First-principles data

compound, case, theory, minimum Ru-Ru bond length between adsorbate and surface [Å], minimum adsorbate–surface N–Ru distance [Å], minimum adsorbate–surface C–Ru distance [Å], minimum adsorbate–surface O–Ru distance [Å], maximum C–N bond distance in the adsorbate [Å], d(C–C) in the adsorbate [Å]
RuO[CH3C(NCH3)2] adsorbate on the (10-11) facet of Ru, "Me-amd: N,N'-dimethylacetamidinate", rev-vdW-DF2, 2.53, 2.04, 2.15, 2.03, 1.50, 1.52